Calculations on a single Mn adatom at a close-packed step of Ni(100) with RPBE yield a nearest-neighbor Ni distance at the step foot of 2.47 angstrom, a net Bader charge at the bottom of the step of 0.54 e and a magnitude of the Hirshfeld spin moment at the step's foot of 4.17 Bohr magnetons.